First-principles data

At the rev-vdW-DF2 level, Pt substituting for Pd (next to 6 Sn and 3 Y) in YPdSn (P31m) (1 in 9) shows a density of states N(E) averaged over approximately EF ± 0.4 eV of 0.416 states/eV per atom. According to r2SCAN meta-GGA, Ca2Pt3CuAs4 (C222) has a density of states N(E) averaged over approximately EF ± 0.4 eV of 0.331 states/eV per atom. At the HSE06 hybrid DFT level, Au on the Zn site (Au_Zn) in SnZn2Ag2 (#127) (site fraction 1/12) shows a density of states N(E) averaged over approximately EF ± 0.4 eV of 0.250 states/eV per atom. According to DFT (PBEsol), Mg on the Mn site (Mg_Mn) in Mn2TbSi2 (#139) (site fraction 1/10) (remark: not the ground state) has a density of states N(E) averaged over approximately EF ± 0.4 eV of 1.776 states/eV per atom, a spin polarization P close to the Fermi level of -67.34 %, a net magnetic moment of the simulation cell (spin only) of 46.09 μ_B and a largest on-site spin moment of 5.954 μ_B. According to r2SCAN meta-GGA, a neutral Ti-on-Ge antisite defect (Ti_Ge) in VTiGe (#139) (30 atoms/cell) has a density of states N(E) averaged over approximately EF ± 0.4 eV of 0.647 states/eV per atom. According to HSE03, PdIr2Y3 (#65) has a density of states N(E) averaged over approximately EF ± 0.4 eV of 0.383 states/eV per atom. At the r2SCAN meta-GGA level, Ir substituting for Ni in L12 Ni3Sn (Pm-3m) (16.7% Ir) shows a density of states N(E) averaged over approximately EF ± 0.4 eV of 0.899 states/eV per atom. According to r2SCAN meta-GGA, a neutral Ni vacancy (site 3 of 4) in Fe4CoNi7 (P-1) (24-atom cell) has a density of states N(E) averaged over approximately EF ± 0.4 eV of 0.768 states/eV per atom, a spin polarization P close to the Fermi level of -63.55 %, a net magnetic moment of the simulation cell (spin only) of 36.69 μ_B and a largest on-site spin moment of 3.131 μ_B. At the r²SCAN+D3(BJ) level, Ir on the Si site (Ir_Si) (site 1 of 3) in β′-Mg9Si5 (site fraction 1/10) shows a density of states N(E) averaged over approximately EF ± 0.4 eV of 0.255 states/eV per atom. According to DFT (PBEsol), a substitutional vanadium impurity in iron (#225) (site fraction 1/27) (remark: doubtful) has a density of states N(E) averaged over approximately EF ± 0.4 eV of 1.480 states/eV per atom, a spin polarization P close to the Fermi level of -1.27 % and a largest on-site spin moment of 1.369 μ_B. According to DFT (PBEsol), W substituting for As in Cu3AsS4 (Pmn21) (1 in 4) has a density of states N(E) averaged over approximately EF ± 0.4 eV of 0.275 states/eV per atom. According to r2SCAN meta-GGA, TaTiB3 (#63) has a density of states N(E) averaged over approximately EF ± 0.4 eV of 0.172 states/eV per atom.